Computed values

Compound & Space group & System & Theory & Surface formation energy [J/m²] \\
\hline
C6H16Ag2Cl4N2 (100) & P21/c, no. 14 & terminated by Ag over Cl & r²SCAN+rVV10 & 0.32 \\